Simulation summary

Crystal  System  Functional  Remark  Log10 of the reaction probability per collision (100 °C, high-pressure limit)  Log10 of the reaction probability per collision (200 °C, high-pressure limit)  Log10 of the reaction probability per collision (300 °C, high-pressure limit)  Log10 of the reaction probability per collision (400 °C, high-pressure limit)
gas-phase proton-transfer reaction TiBr4 + PH3 → Ti(PH2)Br3 + HBr  -  transition-state theory with Eckart tunneling on ωB97M-V//ωB97X-D3(BJ)  this method missed its lab check on rates  -24.9  -20.4  -17.4  -15.2
gas-phase abstraction Ru(C6H6)(chd) + Br → Ru(cyclo[CH2CHCHCHCHCH])(C6H6) + HBr  chd: 1,3-cyclohexadiene  transition-state theory with Eckart tunneling on ωB97M-V//ωB97X-D3(BJ)  not checked against measurements; overstated, as the saddle lies below the reactants; the pair may be trapped as a complex  -1.0  -1.5  -1.8  -2.0
gas-phase abstraction Ru(EtCp)(dmpd) + F → Ru(cyclo[C(CHCH3)CHCHCHCH])(dmpd) + HF  dmpd: 2,4-dimethylpentadienyl  transition-state theory with Eckart tunneling on ωB97M-V//ωB97X-D3(BJ)  not checked against measurements; in ωB97M-V at 300 °C it's limited by collisions, so only an upper bound; overstated, as the saddle lies below the reactants  0.0  0.0  0.0  0.0
the gas-phase reaction Hf(CH3O)(MeCp)2(CH3) + B(OH)(OSiH3)2 → Hf(OB(OSiH3)2)(CH3O)(MeCp)2 + CH4  second reactant: a molecular model of boron's hydroxyl; surface modeled: silica  transition-state theory with Eckart tunneling on ωB97M-V//ωB97X-D3(BJ)  not checked against measurements; another of the model's groups binds in the highest saddle, which may lie too low  -10.8  -10.5  -10.2  -9.9